{"compound": "cadmium sulphide (CdS)", "space_group": "P63/mmc", "method": "PET-OMAD-S (machine-learned potential)", "Debye temperature from elastic constants [K]": 201.4, "experiment": "CdS (P63mc): Debye temperature 215 K (from elastic constants, low-temperature limit, T = 0)"}